A P substitutional on F (PF) in CaF2 in Fm-3m (in the growth that favours it most, with chemical potentials relative to the elements of -0.14 eV for P and -5.08 eV for F) was studied in r2SCAN with HSE06 band edges (remark: not checked against measurements), where its formation energy with Fermi level at valence band top (charge +2) equals -3.77 eV, its formation energy with Fermi level at valence band top (charge +1) equals 0.55 eV, its formation energy with Fermi level at valence band top (charge 0) equals 5.83 eV, its formation energy with Fermi level at valence band top (charge -1) equals 11.66 eV, its formation energy with Fermi level at valence band top (charge -2) equals 18.84 eV and its formation energy with Fermi level in mid gap equals 5.27 eV.